Computed values

| Compound | Symmetry | Method | Result |
|---|---|---|---|
| monoclinic MgCeS3 | P21/m | r²SCAN | distance between the nearest magnesium and sulfur atoms 2.54 Å; distance between the nearest cerium and sulfur atoms 2.76 Å |
| LiVO2(TeO3) | P212121 | r²SCAN | distance between the nearest vanadium and oxygen atoms 1.64 Å; distance between the nearest tellurium and oxygen atoms 1.86 Å; distance between the nearest lithium and oxygen atoms 1.94 Å |
| Ag3UI2F6 | C2/m | r²SCAN+U | distance between the nearest uranium and fluorine atoms 2.08 Å; distance between the nearest silver and fluorine atoms 2.70 Å; distance between the nearest silver and iodine atoms 2.70 Å |
| cubic HgS | I-43m | r²SCAN+rVV10 | distance between the nearest mercury and sulfur atoms 2.40 Å |
| orthorhombic Zn2Cu4Y3 | Amm2 | r²SCAN | distance between the nearest copper and zinc atoms 2.54 Å; shortest Cu–Cu bond length 2.55 Å; distance between the nearest yttrium and copper atoms 2.86 Å |
| orthorhombic Ti2HfN | Cmmm | r²SCAN | distance between the nearest titanium and nitrogen atoms 2.05 Å; distance between the nearest hafnium and nitrogen atoms 2.30 Å |
| monoclinic CeTl3Sb2S6 | C2/m | r²SCAN+rVV10 | distance between the nearest antimony and sulfur atoms 2.74 Å; distance between the nearest cerium and sulfur atoms 2.84 Å; distance between the nearest thallium and sulfur atoms 3.16 Å |
| orthorhombic Ga3FeMn2 | Cmce | r²SCAN | distance between the nearest iron and gallium atoms 2.64 Å; distance between the nearest manganese and gallium atoms 2.65 Å |
| monoclinic ScSrKSi2O7 | P21/c | r²SCAN | distance between the nearest silicon and oxygen atoms 1.61 Å; distance between the nearest scandium and oxygen atoms 2.06 Å; distance between the nearest strontium and oxygen atoms 2.59 Å; distance between the nearest potassium and oxygen atoms 2.64 Å |
| monoclinic In9Pd13 | C2/m | r²SCAN | distance between the nearest palladium and indium atoms 2.68 Å |
| orthorhombic Bi2GaK2Cs | Ibam | r²SCAN+rVV10 | distance between the nearest gallium and bismuth atoms 2.84 Å; distance between the nearest potassium and bismuth atoms 3.46 Å; shortest Cs–Cs bond length 3.75 Å |
| orthorhombic Co2RbSe3 | Cmcm | r²SCAN | distance between the nearest cobalt and selenium atoms 2.31 Å; distance between the nearest rubidium and selenium atoms 3.54 Å |
| rhombohedral ZrScPTe | R3m | r²SCAN | distance between the nearest zirconium and phosphorus atoms 2.59 Å; distance between the nearest scandium and phosphorus atoms 2.61 Å; distance between the nearest zirconium and tellurium atoms 2.99 Å |
| monoclinic WCdF6 | C2/m | r²SCAN+U+rVV10 | distance between the nearest tungsten and fluorine atoms 1.94 Å; distance between the nearest cadmium and fluorine atoms 2.20 Å |
| orthorhombic CrPO4 | Pnma | r²SCAN+U | distance between the nearest phosphorus and oxygen atoms 1.51 Å; distance between the nearest chromium and oxygen atoms 1.92 Å |
| LiBiInO4 | Imma | r²SCAN | distance between the nearest lithium and oxygen atoms 2.09 Å; distance between the nearest indium and oxygen atoms 2.18 Å; distance between the nearest bismuth and oxygen atoms 2.23 Å |
| triclinic Cu13As2 | P-1 | r²SCAN | distance between the nearest copper and arsenic atoms 2.45 Å; shortest Cu–Cu bond length 2.48 Å |
| monoclinic FeCu5S4 | Pm | r²SCAN | distance between the nearest copper and sulfur atoms 2.26 Å; distance between the nearest iron and sulfur atoms 2.27 Å |
| trigonal Al2Nb3ZrC2 | P3m1 | r²SCAN | distance between the nearest niobium and carbon atoms 2.19 Å; distance between the nearest zirconium and carbon atoms 2.27 Å; distance between the nearest niobium and aluminum atoms 2.87 Å |
| orthorhombic Ru3La2Ge5 | Ibam | r²SCAN | distance between the nearest ruthenium and germanium atoms 2.48 Å; distance between the nearest lanthanum and germanium atoms 3.04 Å |
| monoclinic AlZn | Cm | r²SCAN | distance between the nearest zinc and aluminum atoms 2.73 Å; shortest Zn–Zn bond length 2.73 Å |
| orthorhombic FeHfAs | Pnma | r²SCAN | distance between the nearest iron and arsenic atoms 2.47 Å; distance between the nearest hafnium and arsenic atoms 2.70 Å |
| orthorhombic Pu3TlK4O12 | Fmmm | r²SCAN | distance between the nearest plutonium and oxygen atoms 1.83 Å; distance between the nearest thallium and oxygen atoms 2.51 Å; distance between the nearest potassium and oxygen atoms 3.00 Å |
| tetragonal Mo7Ta | P4/mmm | r²SCAN | shortest Mo–Mo bond length 2.73 Å; distance between the nearest tantalum and molybdenum atoms 2.75 Å |